Calculated properties

- Cd2ScSbO6 in R3: r2SCAN shear modulus 80 GPa, elastic modulus 207 GPa
- BiRhTe in P213, (100) surface: r2SCAN VBM depth below vacuum 4.67 eV
- rhodium sesquioxide (Rh2O3) in R-3c, temperature: 300, grain: 20, mass of: O, mass: 40.0: Boltzmann equation in r2SCAN, with O's mass set to 40 directionally averaged κL at 300 K from the r2SCAN phonon BTE with one element's mass altered 42.81 W/(m·K), r2SCAN Boltzmann-transport lattice thermal conductivity κl along the best-conducting direction at 300 K after mass substitution on one element 46.75 W/(m·K), lowest directional κL at 300 K (r2SCAN, phonon BTE, mass of one element altered) 40.84 W/(m·K), κ_lat anisotropy ratio (max/min) at 300 K from the r2SCAN phonon BTE with mass substitution on a single element 1.14, direction-averaged κL at 300 K without isotope scattering (r2SCAN phonon BTE, modified atomic mass for one element) 42.97 W/(m·K), average phonon linewidth-to-frequency ratio at 300 K from the r2SCAN Boltzmann transport equation with the mass of one element modified 0.30 %
- ordered CuTe0.25S0.75 in Pmn21: r2SCAN shear modulus 17 GPa, elastic modulus 47 GPa
- Hf2BN in Cmcm: rev-vdW-DF2 mean atomic volume 12.3 Å3/atom
- Sc5Tl2Bi2 in Cmce: r2SCAN+rVV10 plasma frequency for light polarized along a 0.76 eV, intraband plasma frequency for b-axis polarisation 1.10 eV, ωp,c 1.19 eV, maximum plasma frequency over all directions 1.19 eV
- ZrNb2Al4 in I4/mmm: r2SCAN magnetic moment 0.00 μB per atom
- CdInAsS in P3m1: r2SCAN+rVV10 r2SCAN full-QHA average linear CTE at 300 K 5.3 10⁻⁶/K, degree of cancellation of the positive thermal expansivity contribution by negative-γ phonon modes at T = 300 K (r2SCAN meta-GGA) 32 %, minimum principal CTE α_min at 300 K (r2SCAN) 4.4 10⁻⁶/K, largest principal thermal expansion coefficient at 300 K calculated with r2SCAN 5.6 10⁻⁶/K, minimum axial CTE at 300 K (r2SCAN+vdW) 4.4 10⁻⁶/K
- SrNd3Ni2O8 in Amm2: r2SCAN+U min ω_opt(Γ) -91 1/cm
- CaCu3O4 in Pm-3n: r2SCAN+U Λ50 (r2SCAN+U phonon BTE, 300 K) 57.9 nm, r2SCAN+U BTE 4ph share of heat-carrying phonon scattering at T = 300 K 4.0 %
- cadmium diarsenide (CdAs2) in I4122: G0W0 with spin-orbit coupling calculated band gap 0.94 eV; vs experiment: band gap 1.0 eV (approximate value, crystalline)
- LaPdTl in P-62m: r2SCAN formation energy per atom -0.75 eV atom⁻¹
- Ti4BN2 in Cmcm: r2SCAN r2SCAN resistivity of a square wire of width 8 nm at 300 K, including any spin-orbit correction 42.9 μΩ cm, τ_Drude (300 K, r2SCAN, SOC-corrected where applicable) 15.0 fs, Ziman resistivity ρe-ph at T = 77 K (r²SCAN plus SOC correction, if any) 2.58 μΩ cm, r2SCAN plasma energy including any spin-orbit correction 2.88 eV, temperature coefficient of the phonon-limited resistivity at 300 K 0.459 % per K, r2SCAN electrical resistivity anisotropy ratio (max/min, including any SOC correction) 1.80
- La4Bi2O in I4/mmm: r2SCAN ωp,mid/ωp,max (principal values) 1, solar absorption efficiency of a flat surface 57 %, visible light transmittance of a film 10 nm thick 43 %, plasmonic quality factor −ε1/ε2 at 633 nm 0.00, 633 nm reflectivity 36 %, absolute reflectance anisotropy between polarizations at 633 nm 1 points
- Na4Sn2Bi5 in P2/m, (011) face: r2SCAN+rVV10 surface energy per unit area 0.44 J m-2
- Cu2CdSnSe2S2 in C2: r2SCAN calculated Kane parameter Ep for the transition across the lowest direct bandgap 2.41 eV
- Cs2CdSnTe4 in I-4: r2SCAN formation energy per atom -0.80 eV atom⁻¹
- ilmenite-type CuVO3 in R-3: AMSET without the carriers' screening of phonons (r2SCAN's bands fitted to HSE06's, with spin-orbit coupling) ratio of POP to total scattering rate for electrons in the pristine crystal at T = 300 K 85 %, AMSET peak σS² along the most favourable axis divided by σS² along the least favourable axis at equal n-type doping and 300 K 4.5, maximum n-type power factor along the best axis at 300 K (AMSET) 21.0 μW/(cm K²), electrical conductivity at an electron concentration of 10¹⁹ cm⁻³ and 300 K (AMSET) 14 S/cm, μn from AMSET at 300 K and 10¹⁹ electrons/cm³ 9 cm²/Vs
- Hf2GaN in P63/mmc, temperature: 300, mass of: Ga, mass: 7.0: Boltzmann equation in r2SCAN+rVV10, with Ga's mass set to 7 (remark: without scattering by electrons; metallic, and in good metals electrons carry most of the heat; the lattice part leaves out scattering by electrons, so may be too high) directionally averaged κL at 300 K from the r2SCAN phonon BTE with one element's mass altered 52.63 W/(m·K), r2SCAN Boltzmann-transport lattice thermal conductivity κl along the best-conducting direction at 300 K after mass substitution on one element 61.65 W/(m·K), lowest directional κL at 300 K (r2SCAN, phonon BTE, mass of one element altered) 34.60 W/(m·K), κ_lat anisotropy ratio (max/min) at 300 K from the r2SCAN phonon BTE with mass substitution on a single element 1.78, direction-averaged κL at 300 K without isotope scattering (r2SCAN phonon BTE, modified atomic mass for one element) 59.76 W/(m·K), a-axis lattice thermal conductivity κ_lat at 300 K with mass substitution on one element (r2SCAN, phonon BTE) 61.65 W/(m·K)
- RbLiZn3O4 in Cm: r2SCAN shear modulus 44 GPa, elastic modulus 114 GPa
- pseudowollastonite-type strontium metasilicate: r2SCAN+rVV10 magnetic moment 0.00 μB per atom
- β-Zr2N2S: vdW-DF3-opt2 formation energy per atom -1.91 eV atom⁻¹
- Mn5Fe in Cmmm, (151) face: r2SCAN surface energy per unit area 2.00 J m-2
- LuYO2(O2) in P3m1: BSE on r2SCAN O K-edge XLD 1.57 Mb, BSE depth of the lowest-energy O K-edge XAS peak below the CBM 0.9 eV